Simulation summary

When the reaction [C2H3O2]* + Mo(MeCp)(CO)2(NO) → [C2H3O2]Mo(MeCp)(CO)(NO)* + CO (Mo(MeCp)(CO)2(NO) = dicarbonyl(methylcyclopentadienyl)(nitrosyl)molybdenum) at a full inhibitor layer of acetic acid (bound by AcOH + OH* → C2H3O2* + H2O; 3.4 per nm²) on a-SiO2 (4.1 OH/nm²) (surface cell area 1.45 nm², p = 10 Pa) is calculated with transition-state theory on optB88-vdW//r²SCAN+rVV10 (remark: not checked against measurements; from a constrained structure, not a true saddle; one patch of a glass that a learned potential made; the slab has a lower form; with estimated vibrations), the Arrhenius Ea of the reaction from the adsorbed state at 250 °C is 1.53 eV, the common logarithm of the forward reaction rate coefficient (per second, from the adsorbed state) at 250 °C is -1.9, the log10 of the back-reaction rate constant in s⁻¹ at 250 °C is 11.6 and the log10 of the reactive sticking probability at 250 °C is -11.6.

When the reaction O-H* + ZrCp(NMe2)3 → O-Zr(C5H5)(NMe2)2* + HNMe2 (ZrCp(NMe2)3 = (cyclopentadienyl)tris(dimethylamido)zirconium) at a full inhibitor layer of butanethiol (bound by BuSH + OH* → C4H9S* + H2O; 3.3 per nm²), less one molecule per cell, on a-HfO2 (6.7 OH/nm²) (surface cell area 1.19 nm², p = 10 Pa) is calculated with transition-state theory on rev-vdW-DF2//r²SCAN+rVV10 (remark: not checked against measurements; an unconfirmed saddle; one patch of a glass that a learned potential made; with estimated vibrations), the Arrhenius Ea of the reaction from the adsorbed state at 250 °C is 0.41 eV, the common logarithm of the forward reaction rate coefficient (per second, from the adsorbed state) at 250 °C is 6.4, the log10 of the back-reaction rate constant in s⁻¹ at 250 °C is 7.4 and the log10 of the reactive sticking probability at 250 °C is -4.9.

We ran transition-state theory on rev-vdW-DF2//r²SCAN+rVV10 on the reaction Ru(cymene)(chd·H)* + H2 → RuH(cymene)* + chd·H2 on amorphous TiO2 at an OH density of 4.1 per nm² on which Ru(cymene)(chd) has bound as O-Ru(cymene)(chd·H)* by taking H from a surface O-H* (surface cell area 1.46 nm², p = 10 Pa) (remark: not checked against measurements; a lower path may exist; an approximate top, which may be no true saddle; one patch of a glass that a learned potential made) and found that its Arrhenius Ea of the reaction from the adsorbed state at 250 °C is 1.10 eV, its common logarithm of the forward reaction rate coefficient (per second, from the adsorbed state) at 250 °C is -0.1, its log10 of the back-reaction rate constant in s⁻¹ at 250 °C is 6.5 and its log10 of the reactive sticking probability at 250 °C is -13.2.

We ran transition-state theory on r²SCAN+rVV10 on the reaction Ru(tmm)(CO)3 → C7H5O3Ru* + H* (by C-H scission; Ru(tmm)(CO)3 = tricarbonyl(trimethylenemethane)ruthenium) at a full inhibitor layer of butyltrihydroxysilane (bound by Si(nBu)(OH)3 → SiC4H11O3* + ½ H2; 5.1 per nm²), less one molecule per cell, on Ru(0001) (clean surface) (surface cell area 1.57 nm², p = 10 Pa) (remark: not checked against measurements; an unconfirmed saddle; the reference layer relaxed to a lower form; with estimated vibrations) and found that its Arrhenius Ea of the reaction from the adsorbed state at 250 °C is 1.06 eV, its log10 of the first-order pre-exponential factor for reaction of the adsorbed species in s⁻¹ at 250 °C is 12.5, its common logarithm of the forward reaction rate coefficient (per second, from the adsorbed state) at 250 °C is 2.2, its log10 of the back-reaction rate constant in s⁻¹ at 250 °C is 6.9 and its log10 of the reactive sticking probability at 250 °C is -11.1.